| Crystal | Symmetry | Case | Functional | Surface energy σ [J/m2] |
|---|---|---|---|---|
| NbPtPd4 | Cmmm | (100) surface, 7.8 Å film | GGA-PBEsol | 2.21 |